AuCu2InSn8 (I4/mmm); r²SCAN+rVV10; ΔHf 0.08 eV atom⁻¹
O8V2W (Cm); PBEsol; ΔHf -2.27 eV atom⁻¹
Ga2Al2N3P (P3m1); HSE06; ΔHf -0.76 eV atom⁻¹
Hf4Si2AsPTe4 (I-42m); r²SCAN+D3(BJ); ΔHf -0.89 eV atom⁻¹
Cu2GaRh (P4/mmm); SevenNet-0 (machine-learned potential); ΔHf -0.30 eV atom⁻¹
Mo4TaTi3 (Pmmm); rSCAN (remark: doubtful: it includes the strain energy of another functional's geometry); ΔHf -0.06 eV atom⁻¹
Cu5Nb (Cmmm); r²SCAN+rVV10; ΔHf 0.11 eV atom⁻¹
barium tritelluride (C2/m); mBEEF; ΔHf -1.02 eV atom⁻¹
L12 PbPt3; RPA@r²SCAN; ΔHf -0.16 eV atom⁻¹
Zr2Cu3Si (R-3m); PET-OMat-S (machine-learned potential); ΔHf -0.34 eV atom⁻¹
CN3NbW3 (P-6m2); PBEsol; ΔHf -0.61 eV atom⁻¹
AlAu2InZn (P3m1); r2SCAN; ΔHf -0.25 eV atom⁻¹
Co4LaLu3Si4 (I4mm); r2SCAN; ΔHf -0.67 eV atom⁻¹
Sc3CoPd2 (P4/mmm); r2SCAN; ΔHf -0.74 eV atom⁻¹
MoB-type tungsten monoboride; rSCAN (remark: doubtful: it includes the strain energy of another functional's geometry); ΔHf -0.37 eV atom⁻¹; vs experiment: formation enthalpy -66.1 kJ/mol (tetragonal, 298 K)
Bi2O2Sr2Te3 (C2/m); r2SCAN; ΔHf -1.53 eV atom⁻¹
IrN2SnSr2 (Pmmm); PBEsol; ΔHf -0.54 eV atom⁻¹
Ni2AuSn (Cmcm); rSCAN (remark: doubtful: it includes the strain energy of another functional's geometry); ΔHf -0.08 eV atom⁻¹
GePb5Sn2 (P3m1); LDA; ΔHf 0.26 eV atom⁻¹
ZrTiAs2 (P63mc); SevenNet-l3i5 (machine-learned potential); ΔHf -1.03 eV atom⁻¹
Pt5Ru (Cmmm); LDA (remark: doubtful: it includes the strain energy of another functional's geometry); ΔHf 0.03 eV atom⁻¹
γ-N3Nb4; PBEsol; ΔHf -1.17 eV atom⁻¹
Mg2Cd4SeSTe4 (Cm); LDA; ΔHf -0.61 eV atom⁻¹
AgScTe2 (P-4m2); r2SCAN (remark: doubtful: it includes the strain energy of another functional's geometry); ΔHf -0.88 eV atom⁻¹